Computed values

We ran r²SCAN on LaNb2N4 [Cmcm] and found that its states at the Fermi level per eV per atom of its element (La 5d) is 0.040, its states at the Fermi level per eV per atom of its element (La 4f) is 0.061, its states at the Fermi level per eV per atom of its element (Nb 4d) is 0.45 and its states at the Fermi level per eV per atom of its element (N 2p) is 0.080.
When Sc8IrIn3 [P63mc] is calculated with r²SCAN, the states at the Fermi level per eV per atom of its element (Sc 3d) is 0.24, the states at the Fermi level per eV per atom of its element (Ir 5d) is 0.044, the states at the Fermi level per eV per atom of its element (In 5s) is 0.005 and the states at the Fermi level per eV per atom of its element (In 5p) is 0.062.
When Mg3Au4Ga2 [C2/m] is calculated with r²SCAN, the states at the Fermi level per eV per atom of its element (Au 5d) is 0.066, the states at the Fermi level per eV per atom of its element (Ga 4s) is 0.081 and the states at the Fermi level per eV per atom of its element (Ga 4p) is 0.45.
We ran r²SCAN on ZrRh5Al4 [P4/mmm] and found that its states at the Fermi level per eV per atom of its element (Zr 4d) is 1.03, its states at the Fermi level per eV per atom of its element (Rh 4d) is 0.23 and its states at the Fermi level per eV per atom of its element (Al 3p) is 0.094.
When La2Pd4GaGe3 [P-4m2] is calculated with r²SCAN, the states at the Fermi level per eV per atom of its element (Ge 4p) is 0.54.
When Y3IrAg2 [Cmmm] is calculated with r²SCAN, the states at the Fermi level per eV per atom of its element (Y 4d) is 0.72, the states at the Fermi level per eV per atom of its element (Ir 5d) is 0.36 and the states at the Fermi level per eV per atom of its element (Ag 4d) is 0.067.
We ran r²SCAN on Y5Ag4Zn [P4/mmm] and found that its states at the Fermi level per eV per atom of its element (Y 4d) is 0.84, its states at the Fermi level per eV per atom of its element (Ag 4d) is 0.054 and its states at the Fermi level per eV per atom of its element (Zn 3d) is 0.016.
When Ba2Ga3Al [Cm] is calculated with r²SCAN, the states at the Fermi level per eV per atom of its element (Ba 5d) is 0.11, the states at the Fermi level per eV per atom of its element (Ga 4s) is 0.029, the states at the Fermi level per eV per atom of its element (Ga 4p) is 0.099 and the states at the Fermi level per eV per atom of its element (Al 3p) is 0.11.
We ran r²SCAN on Y3Sc4 [Immm] and found that its states at the Fermi level per eV per atom of its element (Y 4d) is 0.87 and its states at the Fermi level per eV per atom of its element (Sc 3d) is 0.98.
When La3Ir4Ga7 [C2/m] is calculated with r²SCAN, the states at the Fermi level per eV per atom of its element (La 5d) is 0.46, the states at the Fermi level per eV per atom of its element (La 4f) is 0.081, the states at the Fermi level per eV per atom of its element (Ir 5d) is 0.48, the states at the Fermi level per eV per atom of its element (Ga 4s) is 0.051 and the states at the Fermi level per eV per atom of its element (Ga 4p) is 0.32.
We ran r²SCAN on BaAu6Ge3 [R3] and found that its states at the Fermi level per eV per atom of its element (Ba 5d) is 0.59, its states at the Fermi level per eV per atom of its element (Au 5d) is 0.11, its states at the Fermi level per eV per atom of its element (Ge 4s) is 0.054 and its states at the Fermi level per eV per atom of its element (Ge 4p) is 0.66.
When TaRh6Zn5 [Cmmm] is calculated with r²SCAN, the states at the Fermi level per eV per atom of its element (Ta 5d) is 0.32, the states at the Fermi level per eV per atom of its element (Rh 4d) is 0.45 and the states at the Fermi level per eV per atom of its element (Zn 3d) is 0.016.
We ran r²SCAN on YPd2Al2 [P4/nmm] and found that its states at the Fermi level per eV per atom of its element (Y 4d) is 1.08, its states at the Fermi level per eV per atom of its element (Pd 4d) is 0.28 and its states at the Fermi level per eV per atom of its element (Al 3p) is 0.63.
When LaMgNiZn2 [Imm2] is calculated with r²SCAN, the states at the Fermi level per eV per atom of its element (La 5d) is 1.01, the states at the Fermi level per eV per atom of its element (La 4f) is 0.12, the states at the Fermi level per eV per atom of its element (Ni 3d) is 0.48 and the states at the Fermi level per eV per atom of its element (Zn 3d) is 0.008.
When Cs2HgF [C2/m] is calculated with r²SCAN+rVV10, the states at the Fermi level per eV per atom of its element (Hg 5d) is 0.004 and the states at the Fermi level per eV per atom of its element (F 2p) is 0.007.
We ran r²SCAN+U on Sr2FeTiO6 [Fm-3m] and found that its states at the Fermi level per eV per atom of its element (Sr 4d) is 0.002, its states at the Fermi level per eV per atom of its element (Fe 3d) is 0.26, its states at the Fermi level per eV per atom of its element (Ti 3d) is 0.061 and its states at the Fermi level per eV per atom of its element (O 2p) is 0.15.